First-principles data

Compound	Space group	Case	Method	Remark	Result
amorphous gallium zinc oxide with an atomic Ga:Zn ratio of 2:1	-	O atom (bonded to 2 Ga and 1 Zn; 3.94 Å from the defect) at interstitial H (charge +1; as a hydroxyl; nearest metals Ga at 2.3 Å, Zn at 2.6 Å, Zn at 2.6 Å, Ga at 3.1 Å and Zn at 3.1 Å)	DFT (r2SCAN)	such values missed their lab check; a learned potential made the glass	quadrupole coupling C_Q of ¹⁷O -4.45 MHz; field-gradient asymmetry η 0.70
Ru(chd)(CO)3 adsorbed on Ru(10-15) precovered with 11.8 H per nm²	-	1.69 nm² cell, chd: 1,3-cyclohexadiene	optB88-vdW//rev-vdW-DF2	the same calculation in rev-vdW-DF2 missed its lab check on clean surfaces; an adsorbed state may be short-lived	adsorption energy (negative if bound) -2.13 eV
isolated Mg adatom on Mo(211)	-	-	transition-state theory on PBEsol with r2SCAN+rVV10's prefactor	the same calculation in r2SCAN+rVV10 missed its lab check on barriers	rate per path of hopping in the easiest direction (25 °C) 6.3e+08 s⁻¹; rate per path of hopping in the easiest direction (100 °C) 3.5e+09 s⁻¹; rate per path of hopping in the easiest direction (250 °C) 2.5e+10 s⁻¹; rate per path of hopping in the easiest direction (400 °C) 7.3e+10 s⁻¹
gaseous W(SiHClF)F5	-	-	ωB97X-D3(BJ)	-	dipole moment 1.37 D
extra H₂O molecule, whole or dissociated into two OH groups, in amorphous Ga-Zn oxide (Ga:Zn = 5:1)	-	at a site beside a void where it rests at charge 0 as a whole molecule, with O bonded to Ga at 1.96 Å, Fermi level at the conduction band minimum, against water vapour	HSE06 (relaxed in HSE06)	a learned potential made the glass; not checked against measurements, and a related check on crystals missed; without dispersion; one site in one model	formation energy (charge 0) -1.10 eV
clean, distorted cubic TaN(100) surface	-	C atom (bonded to 2 H, O and C; one of 4 alike) of intact adsorbed Si(OEt)4, adsorbed at an areal density of 0.65/nm²	r2SCAN on r2SCAN+rVV10 geometries	the thin slab distorts; the surface is metastable, as it has a lower form	Bader charge of C (ground state) 0.53 e; range of the initial-state C 1s shifts over the like atoms (highest less lowest) 0.55 eV
HfSiO4	I41/amd	interstitial hydrogen paired with a silicon-on-hafnium antisite, charge 0, spin 1/2, about C1 symmetry, nucleus: O with 1 H at 0.98 Å, 1 Si at 1.64 Å and 1 Hf at 2.28 Å, 2.87 Å from the atom with the most spin	DD-PBE0 on HSE06 geometries	this charge is never the stable one	isotropic ¹⁷O hyperfine coupling a -39.2 MHz; axial ¹⁷O hyperfine coupling b (A∥ = a + 2b) -4.83 MHz; quadrupole coupling eQVzz/h of ¹⁷O -6.36 MHz; net spin on the atom (in its Voronoi cell) 0.026 electrons
Ge(111)-H surface with 3.2 nm⁻² of additional adsorbed H on top of one H per top Ge atom	-	removal of one surface atom as GeH2(g), surface area of 1.25 nm² per cell	RPBE//r2SCAN+rVV10	not checked against measurements; a rebuilt layer, which a real surface needn't reach; an upper bound	removal energy (at the easiest site found, with any ligands taken from the surface) 1.86 eV
an extra Rh atom in amorphous MgSiO3	-	charge -1, Fermi level at mid-gap, mean over cells' lowest sites	r2SCAN+rVV10 on r2SCAN geometries	not checked against measurements; a learned potential made the glass	solution energy (against bulk Rh) 3.74 eV; solution energy (against a free Rh atom) -2.05 eV
4H-SiC	P63mc	vanadium replacing silicon, minimum-energy configuration at every charge state	DD-r2SCAN	not checked against measurements	lowest principal value of the elastic dipole (positive if it expands the crystal) (charge 0) 3.3 eV; middle principal value of the elastic dipole (positive if it expands the crystal) (charge 0) 5.5 eV; highest principal value of the elastic dipole (positive if it expands the crystal) (charge 0) 8.0 eV
amorphous indium gallium oxide with an atomic In:Ga ratio of 2:1	-	O atom (bonded to 3 In and 1 Ga; to 2 In and 1 Ga without the defect; 2.68 Å from the defect) at interstitial H (charge -1; as H on metal; nearest metals In at 1.7 Å, Ga at 2.6 Å, In at 2.8 Å, In at 3.0 Å and In at 3.4 Å)	LAK on r2SCAN geometries	such values missed their lab check; a learned potential made the glass; usually not the lowest form at this charge; includes a lasting rearrangement of the glass	quadrupole coupling C_Q of ¹⁷O 3.72 MHz
amorphous indium zinc oxide with an atomic In:Zn ratio of 1:3	-	Zn atom (bonded to 4 O; 2.87 Å from the defect) at two interstitial H from a split H2 (charge 0; as one H on metal and a hydroxyl; the metals nearest to either H are Zn at 1.6 Å, Zn at 1.7 Å, Zn at 2.5 Å, Zn at 2.5 Å and In at 2.7 Å)	DFT (r2SCAN)	such values missed their lab check; a learned potential made the glass; includes a lasting rearrangement of the glass	quadrupole coupling C_Q of ⁶⁷Zn 23.1 MHz; field-gradient asymmetry η 0.31
a-In–Ga–Zn–O with cation ratio In:Ga:Zn = 2:3:1	-	O atom (neighbours Ga at 1.89 Å (which has 4 O), Ga at 1.93 Å (5 O), In at 2.23 Å (6 O), In at 2.51 Å (5 O); 3.37 Å from the defect) at an O vacancy holding one H (charge +1; as H on metal; the missing O was bonded to 1 In, 1 Ga and 2 Zn; nearest metals Zn at 1.9 Å, Zn at 2.0 Å, Ga at 2.1 Å, In at 2.4 Å and In at 3.3 Å)	LAK on r2SCAN geometries	such values missed their lab check; a learned potential made the glass; the sign means little, as η is near 1	quadrupole coupling C_Q of ¹⁷O -2.19 MHz; field-gradient asymmetry η 0.84
fluorinated monoclinic HfO2(-111) surface at a F coverage of 18.3 nm⁻²	-	ligand transfer F* + AlCl(CH3)2 → CH3* + AlFCl(CH3), which hands CH3 to a top Hf atom (originally bonded to 5 F and 3 O), surface area of 1.31 nm² per cell	HSE06-D3(BJ)//r2SCAN+rVV10	r2SCAN+rVV10 missed its lab check on barriers; a higher saddle may lie on the way; a more strongly bound state lies off this path; other bonds change too; the barrier may be largely the molecule's release from another site; the starting site has a lower form; the surface is metastable, as it has a lower form	overall barrier (largest rise from any state to a later one, desorption included) 1.89 eV
reaction Sc(MeCp)* + H* → Sc* + MeCpH* on Sc/Si-terminated ScSi(010) (axes c < a < b)	-	MeCpH: 1-methylcyclopentadiene	rev-vdW-DF2	the saddle is only one stage's, and another may be higher; a lower path, on which other bonds change too, may exist; DFT didn't follow the whole path	Sc-C distance in the transition state (breaking bond) 4.11 Å; C-H distance in the transition state (forming bond) 1.15 Å; magnitude of the transition state's imaginary frequency (rigid slab) 47 cm-1; net Bader charge on the adsorbate in the transition state -0.38 e; zero-point correction to the forward barrier 0.06 eV
theta-Al2O3	C2/m	vacancy of Al, on the Al site with 4 O neighbours at a mean 1.77 Å, net spin 2 μB at charge +1 and 3 μB at charge 0	HISS	the spin is unsure; such values missed their lab check	relaxation energy (charge +1, from the geometry of charge 0) 1.96 eV
a-In–Ga–Zn–O with cation ratio In:Ga:Zn = 3:2:1	-	Zn atom (bonded to 4 O; 2.95 Å from the defect) at interstitial H (charge -1; as a hydroxyl; nearest metals Ga at 2.4 Å, In at 2.8 Å, Zn at 2.9 Å, Zn at 3.0 Å and Ga at 3.6 Å)	LAK on r2SCAN geometries	such values missed their lab check; a learned potential made the glass; it may ionize in a larger cell; metals trap two of the electrons, and in HSE06 such forms are almost never as stable as charge +1; includes a lasting rearrangement of the glass	quadrupole coupling C_Q of ⁶⁷Zn 26.4 MHz
amorphous-phase InGaZnO4	-	O atom (bonded to 1 In, 1 Ga and 2 Zn; 3.13 Å from the defect) at an O vacancy holding one H (charge -1; as H on metal; the missing O was bonded to 3 In; nearest metals In at 1.7 Å, In at 1.8 Å, In at 2.2 Å, Zn at 3.1 Å and In at 3.2 Å)	DFT (r2SCAN)	such values missed their lab check; a learned potential made the glass; it may ionize in a larger cell; metals trap two of the electrons, and in HSE06 such forms are almost never as stable as charge +1	quadrupole coupling C_Q of ¹⁷O -2.25 MHz; field-gradient asymmetry η 0.60
zinc-blende CdTe	F-43m	phosphorus replacing tellurium, minimum-energy configuration at every charge state	hybrid DFT (HSE06)	not checked against measurements	relaxation volume (charge -1, Fermi level at the valence band top) -23.3 Å³; relaxation volume (charge -1, Fermi level at the conduction band bottom) -37.1 Å³; slope of the formation energy with tensile biaxial strain in the (001) plane (charge -1, Fermi level at the valence band top) 40 meV/%; slope of the formation energy with tensile strain under uniaxial stress along [110] (charge -1, Fermi level at the valence band top) 20 meV/%
*N(CH3)3 → *CH3N(CH2)CH3 + *H on NiAl(100) (Al-terminated)	-	-	harmonic transition-state theory on r2SCAN+rVV10//rev-vdW-DF2	the same calculation in rev-vdW-DF2 missed its lab check on barriers	log10 of the forward rate constant in s⁻¹ (200 °C) 2.5; log10 of the forward rate constant in s⁻¹ (300 °C) 4.3; log10 of the forward rate constant in s⁻¹ (400 °C) 5.5; log10 of the backward rate constant in s⁻¹ (300 °C, per site at unit coverages) -3.7; log10 of the reaction probability per collision from the gas (300 °C) -2.2
formerly bare ZrN(100) after exchanging 7.2 N per nm² for F at 3 F per N	-	removal of one surface atom as ZrF(g), surface area of 0.84 nm² per cell	r2SCAN+rVV10	not checked against measurements; a rebuilt layer, which a real surface needn't reach; an upper bound; its electronic state is in doubt	removal energy (at the easiest site found, with any ligands taken from the surface) 6.80 eV
pre-reaction complex of the gas-phase protolysis YCl3 + CH3CH(CH3)OH → Y(CH3CH(CH3)O)Cl2 + HCl	-	spin multiplicity 1	r2SCAN-D4//ωB97X-D3(BJ)	not checked against measurements	enthalpy at 298 K relative to the separated reactants -144.2 kJ/mol
elementary step SiH3Cl* → SiH2Cl* + H* on the Si termination of NbSi2(10-12) at 6.5 nm⁻² Br precoverage	-	in-plane cell area 1.53 nm²	rev-vdW-DF2	this method missed its lab check on clean surfaces' barriers; the surface itself rearranges; the layer rearranges into a higher form than its reference, and a lower one may exist; getting through the layer probably has a higher barrier; it binds differently on the clean surface	energy of the transition state less that on the clean surface, both relative to the gas 1.40 eV
gas-phase dissociation S(OiPr)2 → S(OiPr) + OiPr	-	-	PBE0-D3(BJ)//ωB97X-D3(BJ)	not checked against measurements	bond dissociation energy at 0 K 2.63 eV
La:HfO2 in the antipolar Pbca phase, 12.5 cation% La, with compensating V_O on 3.12% of O sites	-	epitaxial constraint: polar phase (001), biaxial strain 0%, orientation of lowest energy for this phase, 1 SQS, Hf28La4O62	r2SCAN+rVV10	-	effective coordination number of La 7.0; mean bond length of La 2.421 Å; effective coordination number of Hf 6.5; mean bond length of Hf 2.130 Å; effective coordination number of O 3.2; mean bond length of O 2.142 Å
amorphous Ni50Ta50 with one Ni atom replaced by Ti	-	mean value over the sites sampled	RPBE on r2SCAN geometries	not checked against measurements; a learned potential made the glass; only 2 sites gave a value; sites were chosen for an easy hop of the host's atom	binding energy to a neighbouring Ni vacancy (positive if they attract) 0.06 eV
Ir(111) slab with a p(2×2) array of O adatoms in threefold fcc positions (¼ monolayer)	-	Si atom (bonded to C and 3 Cl) of intact adsorbed SiMeCl3, adsorbed at an areal density of 0.98/nm²	r2SCAN ΔSCF on r2SCAN+rVV10 geometries	not checked against measurements; at best metastable, as a reacted form is lower	core-level Si 2p3/2 binding-energy shift (relative to Si bonded to C and 3 Cl in gaseous SiMeCl3, after adding the adsorbate-free surface's work function) -0.91 eV; initial-state part of the Si 2p3/2 shift (relative to Si bonded to C and 3 Cl in gaseous SiMeCl3, after adding the adsorbate-free surface's work function) 0.91 eV; final-state (screening) part of the Si 2p3/2 shift (relative to Si bonded to C and 3 Cl in gaseous SiMeCl3, after adding the adsorbate-free surface's work function) -1.82 eV
H2PO4⁻ pathway for Si–N cleavage of the SiO_xN_y model cluster Si(OSiH3)2(NH2)-NHSiH3 in water	-	microsolvated by 3 extra waters, 1 mol/L etchant, associative route	B3LYP-D4/C-PCM	this method missed its lab check; probably overstates the barrier, as another protonated group would leave first; ωB97M-V's Si-N barriers are far below those from measured etch rates	Gibbs energy rise at 25 °C (between the two points that set ωB97M-V's barrier) 25.4 kJ/mol
gas-phase formation of SiHCl(OCH3)2 and HCl from SiHCl2OCH3 and CH3OH by protonolysis	-	-	transition-state theory with Eckart tunneling on ωB97M-V//ωB97X-D3(BJ)	this method missed its lab check on rates; part of the path wasn't followed, so the barrier may be higher	log10 of the rate constant in cm³ molecule⁻¹ s⁻¹ (100 °C, high-pressure limit) -21.6; log10 of the rate constant in cm³ molecule⁻¹ s⁻¹ (200 °C, high-pressure limit) -20.1; log10 of the rate constant in cm³ molecule⁻¹ s⁻¹ (300 °C, high-pressure limit) -19.2; log10 of the rate constant in cm³ molecule⁻¹ s⁻¹ (400 °C, high-pressure limit) -18.5
H interstitial at the coincidence-site interface between θ-CuAl2(001) (Al-terminated) and WC-type TaN(0001) (N-terminated)	-	most stable solute position, Γ = 1/1.08 atoms/nm², 3:15 interface supercell, twisted by 15°, TaN lattice strained 0.1% and -3.7%	DFT (r2SCAN)	an idealized interface, with no sites tried inside the TaN	shortest H-Al distance from the solute 1.79 Å; shortest H-N distance from the solute 2.46 Å; Bader charge of the H solute -0.93 e; Voronoi volume of the H solute 10.5 Å³
acetic acid adsorbed on a free monolayer of MoSe2	-	molecular adsorption, coverage 0.66 nm⁻²	r2SCAN+rVV10	-	shortest nonbonded distance from adsorbate H to surface Se 3.06 Å; largest change in C-O bond length on adsorption -0.003 Å; largest change in C-H bond length on adsorption 0.002 Å; largest change in O-H bond length on adsorption 0.001 Å
an extra Ag atom in amorphous La2O3	-	charge 0, mean over cells' lowest sites	HSE06 on r2SCAN geometries	not checked against measurements; a learned potential made the glass; the glass settled further in some cells	solution energy (against a free Ag atom) -0.68 eV